Q: What does DFT-r2SCAN give for Mn$_{6}$Cu$_{5}$AuGa$_{6}$ (C2/m) (closely spaced impurity pair) (remark: doubtful)?
A: The interaction energy of the pair (negative for attraction) is -0.086 eV.

Task: estimate the DFT-HSE06 result for the (10-10) surface of Zr6ZnSb2 (P-62m) (6.6 Å film).
Answer: work function 3.55 eV